crystal & case & method & remark & result \\
\hline
H atom on the Al-terminated θ-CuAl2(001) surface precovered with 6.8 I/nm² & in-plane cell area 1.46 nm² & rev-vdW-DF2 & this method missed its lab check on clean surfaces; the surface itself rearranges & E_form (ref. H2(g)) -0.09 eV; change in adsorption energy relative to the clean surface (positive = weaker binding) 0.01 eV \\
interstitial H near the interface of SiO2 on 4H-SiC(11-20) & 2.2 Å into the amorphous SiO2 from interface 1, bonded to 1 O at charge +1, bonded to 1 O at charge -1, Fermi level at the VBM of 4H-SiC, against H2 molecules & HSE & one site in one model; the H stays a proton, with its electrons on the stack's own atoms; its depth differs with its charge; not checked against measurements & ΔEf, charge state -1 1.68 eV \\
Ta(HI)NI3 on N-terminated ε-TaN(10-11) & - & RPBE//rev-vdW-DF2 & the same calculation in rev-vdW-DF2 missed its lab check; some starts fell apart, so it may be short-lived & energy of formation from Ta(s), HI(g), NH3(g) and H2(g) -5.29 eV \\
interstitial O near the a-HfO2/a-In3GaZn2O8 interface & 5.8 Å into the amorphous In3GaZn2O8 from interface 2, bonded to 1 O at charge +2, bonded to 1 Ga + 2 In + 1 Zn at charge -2, Fermi level at the VBM of amorphous In3GaZn2O8, against O2 molecules & HISS & one site in one model; the defect moves or rebonds away from this site; not converged with the cell's size; its depth differs with its charge; not checked against measurements & ΔEf, charge state +1 0.02 eV \\
CH3CH2O on Ru(0001) with 11.8 preadsorbed F atoms per nm² & in-plane cell area 1.02 nm² & rev-vdW-DF2 & this method missed its lab check on clean surfaces & E_form (ref. CH4(g), H2O(g), H2(g)) 1.16 eV; change in adsorption energy relative to the clean surface (positive = weaker binding) 0.46 eV \\
O_i near the SiO2/Si3N4 interface & interface 2, 1.4 Å deep in a-Si3N4, charge +2 with 2 Si neighbours, charge -2 with 2 Si neighbours, Fermi energy at the a-Si3N4 valence-band top, O2-molecule reservoir & HISS & one site in one model; includes a wider rearrangement of the stack; the defect moves or rebonds away from this site; not converged with the cell's size; its depth differs with its charge; not checked against measurements & ΔEf, charge state +2 -1.90 eV \\
V_Al near the interfaces of Si3N4 on polar-terminated Al0.25Ga0.75N & 1.4 Å into the Al0.25Ga0.75N from interface 2, the N face, (000-1), of Al0.25Ga0.75N against Si3N4, at a site bonded to 4 N, Fermi level at the VBM of Al0.25Ga0.75N, against fcc Al & HSE & one site in one model; includes a wider rearrangement of the stack; a hybrid's energy for a metal is a doubtful reference; not checked against measurements & ΔEf, charge state +3 3.79 eV; ΔEf, charge state +2 5.14 eV; ΔEf, charge state +1 6.37 eV; ΔEf, charge state -1 10.33 eV \\
Cl on O's site in amorphous In-Zn oxide (In:Zn = 2:1) & at an O site originally bonded to Zn at 1.96 Å, Zn at 2.04 Å, In at 2.13 Å, In at 2.20 Å, Fermi level at the conduction band minimum, against ½Cl2 and ½O2 & HISS & a learned potential made the glass; not checked against measurements; one site in one model & ΔEf (charge +1) 1.66 eV \\
oxygen vacancy near the Si2N2O/Si(001) interface & a-Si2N2O, 2.3 Å from interface 1, 2-Si-bonded site, EF at Si VBM, chemical potential from the O2 molecule & HSE & one site in one model; not checked against measurements & ΔEf, charge state 0 5.22 eV \\
CHCHCH on Al-terminated Ni2Al3(10-11) & - & r2SCAN+rVV10//rev-vdW-DF2 & the same calculation in rev-vdW-DF2 missed its lab check & ΔE_form (ref. CH4(g) and H2(g)) 2.65 eV \\
CHCHCCHCCH adsorbed on Rh(100) & - & RPBE//rev-vdW-DF2 & the same calculation in rev-vdW-DF2 missed its lab check & ΔE_form (ref. CH4(g) and H2(g)) 7.32 eV \\
SiH3SiH2SiH2 adsorbed on Ni/Si-terminated NiSi(111) precovered with 0.6 iPr-dad per nm² & 1.54 nm² cell, iPr-dad: 1,4-diisopropyl-1,4-diazabutadiene & r2SCAN+rVV10//rev-vdW-DF2 & the same calculation in rev-vdW-DF2 missed its lab check on clean surfaces & ΔE_form (ref. SiH4(g) and H2(g)) -1.26 eV \\
Cu(P(CH3)3) adsorbed on Al/Cu-terminated η2-CuAl(001) (axes b < c < a) & - & r2SCAN+rVV10//rev-vdW-DF2 & the same calculation in rev-vdW-DF2 missed its lab check & energy of formation from Cu(s), CH4(g), PH3(g) and H2(g) 0.32 eV \\
adsorbed OH on Mo(110) with preadsorbed N(CH3)2 at 2.7 per nm² & in-plane cell area 1.12 nm² & r2SCAN+rVV10//rev-vdW-DF2 & the same calculation in rev-vdW-DF2 missed its lab check on clean surfaces & ΔE_form (ref. H2O(g) and H2(g)) -1.47 eV; change in adsorption energy relative to the clean surface (positive = weaker binding) 0.09 eV \\
Al(N(CH3)2)2 adsorbed on Al/Co-terminated CoAl(110) precovered with 14.3 Al per nm² & in-plane cell area 0.91 nm² & RPBE//rev-vdW-DF2 & the same calculation in rev-vdW-DF2 missed its lab check on clean surfaces & energy of formation from Al(s), CH4(g), NH3(g) and H2(g) 2.56 eV; change in adsorption energy relative to the clean surface (positive = weaker binding) -0.78 eV \\
F interstitial in an amorphous Ga-Zn mixed oxide (Ga:Zn = 1:2 by moles of metal) & mean over sites, Fermi level at the conduction band minimum, against ½F2 & HISS & a learned potential made the glass; not checked against measurements & ΔEf (charge -1) -4.21 eV \\
interstitial H near the SiO2/Si(111) interface & position 3.4 Å into a-SiO2 from interface 1, 1 O nearest neighbours at charge +1, 1 Si nearest neighbours at charge -1, EF at the top of the Si valence band, chemical potential set by H2 molecules & HSE & one site in one model; not checked against measurements & ΔEf, charge state +1 0.43 eV \\
interstitial H atom close to the interface of a-Al2O3 with bixbyite-type In2O3(001) & 0.6 Å into the amorphous Al2O3 from interface 2, bonded to 1 O at charge +1, bonded to 2 Al at charge -1, Fermi level at the VBM of bixbyite In2O3, against H2 molecules & r²SCAN & one site in one model; not checked against measurements & ΔEf, charge state +1 -2.66 eV; ΔEf, charge state 0 2.25 eV \\
Al/Ru-terminated RuAl(110) with adsorbed cyclo-CH2CH2CH2CH2CH2CH & - & r2SCAN+rVV10//rev-vdW-DF2 & the same calculation in rev-vdW-DF2 missed its lab check; the slab's lower magnetic state isn't used & ΔE_form (ref. CH4(g) and H2(g)) 4.20 eV \\
N on O's site near the interface of amorphous Al2O3 on amorphous InGa3Zn2O8 & 0.2 Å into the amorphous InGa3Zn2O8 from interface 1, at a site bonded to 1 Al + 1 Ga + 1 Zn, Fermi level at the VBM of amorphous InGa3Zn2O8, against N2 molecules and O2 molecules & r²SCAN & one site in one model; a nearby site is lower; a lower state of another sort isn't counted; includes a wider rearrangement of the stack; not converged with the cell's size; not checked against measurements & ΔEf, charge state +3 1.28 eV \\
HfCp2N adsorbed on Hf/N-terminated HfN(100) & - & rev-vdW-DF2 & this method missed its lab check; an adsorbate's ring lies on the surface, and has nearly left its metal & energy of formation from Hf(s), CH4(g), NH3(g) and H2(g) 7.88 eV \\
interstitial O in amorphous In2O3 & at a site where it rests at charge 0 as a peroxide ion, with O bonded to In at 2.20 Å, In at 2.49 Å, In at 2.58 Å, In at 2.65 Å, and O bonded to In at 2.21 Å, In at 2.27 Å, In at 2.31 Å, Fermi level at the conduction band minimum, against ½O2 & HISS & a learned potential made the glass; not checked against measurements, and a related check on crystals missed; one site in one model & ΔEf (charge -2) -1.15 eV \\
SiHBr2 adsorbed on Si-terminated Mo5Si3(110) & - & r2SCAN+rVV10//rev-vdW-DF2 & the same calculation in rev-vdW-DF2 missed its lab check & E_form (ref. HBr(g), SiH4(g), H2(g)) -3.38 eV \\
interstitial O near the a-HfO2/a-Al2O3 interface & 4.9 Å from interface 1 on the a-Al2O3 side, q = 0: 2 Al + 1 O neighbours, q = -2: 3 Al neighbours, EF = E_VBM(a-HfO2), O2 molecule as reference & r²SCAN & one site in one model; the defect moves or rebonds away from this site; not converged with the cell's size; its depth differs with its charge; not checked against measurements & ΔEf, charge state -1 2.36 eV; ΔEf, charge state -2 3.53 eV \\
V_Al near the interfaces of SiO2 on polar-terminated Al0.25Ga0.75N & 3.1 Å into the Al0.25Ga0.75N from interface 1, the metal face, (0001), of Al0.25Ga0.75N against SiO2, at a site bonded to 4 N, Fermi level at the VBM of Al0.25Ga0.75N, against fcc Al & r²SCAN & one site in one model; not checked against measurements & ΔEf, charge state 0 8.79 eV; ΔEf, charge state -1 9.58 eV \\
silicon vacancy close to the interface between an Al2O3 overlayer and 4H-SiC(0001) & 5.9 Å into the 4H-SiC from interface 1, the Si face, (0001), of 4H-SiC against Al2O3, at a site bonded to 4 C, Fermi level at the VBM of 4H-SiC, against Si & HISS & one site in one model; the defect moves or rebonds away from this site; not checked against measurements & ΔEf, charge state +2 4.09 eV; ΔEf, charge state +1 5.65 eV; ΔEf, charge state 0 8.06 eV \\
Ga-site Ge near the a-HfO2/a-InGa3Zn2O8 interface & 0.6 Å into the amorphous InGa3Zn2O8 from interface 2, at a site bonded to 4 O, Fermi level at the VBM of amorphous InGa3Zn2O8, against Ge and α-Ga & r²SCAN & one site in one model; includes a wider rearrangement of the stack; not converged with the cell's size; not checked against measurements & ΔEf, charge state +1 -0.77 eV \\
atomic H adsorbed on Si-terminated PtSi(011) (axes b < a < c) precovered with 6.3 I per nm² & 1.58 nm² cell & optB88-vdW//rev-vdW-DF2 & the same calculation in rev-vdW-DF2 missed its lab check on clean surfaces; the surface itself rearranges & E_form (ref. H2(g)) 0.09 eV; change in adsorption energy relative to the clean surface (positive = weaker binding) 0.72 eV \\
SiHCl2 adsorbed on Si-terminated CoSi2(111) precovered with 3.6 CO per nm² & 1.12 nm² cell & RPBE//rev-vdW-DF2 & the same calculation in rev-vdW-DF2 missed its lab check on clean surfaces & E_form (ref. HCl(g), SiH4(g), H2(g)) -1.27 eV; change in adsorption energy relative to the clean surface (positive = weaker binding) 0.47 eV \\
iPr-amd adsorbed on Al-terminated NiAl(100) & iPr-amd: N,N'-diisopropylacetamidinate & optB88-vdW//rev-vdW-DF2 & the same calculation in rev-vdW-DF2 missed its lab check & E_form (ref. CH4(g), NH3(g), H2(g)) 3.72 eV \\
interstitial F near the a-Al2O3/a-InGaZnO4 interface & 6.3 Å into the amorphous InGaZnO4 from interface 2, bonded to 2 In at charge +1, bonded to 2 In + 1 Zn at charge -1, Fermi level at the VBM of amorphous InGaZnO4, against F2 molecules & HSE & one site in one model; includes a wider rearrangement of the stack; the defect moves or rebonds away from this site; not converged with the cell's size; its depth differs with its charge; not checked against measurements & ΔEf, charge state -1 -0.10 eV \\
interstitial H near the a-HfO2/a-In2O3 interface & depth of 0.9 Å in amorphous In2O3 from interface 1, 1 O neighbor(s) in charge state +1, 1 In neighbor(s) in charge state -1, EF = E_VBM of a-In2O3, referenced to molecular H2 & HISS & one site in one model; its depth differs with its charge; not checked against measurements & ΔEf, charge state -1 4.21 eV \\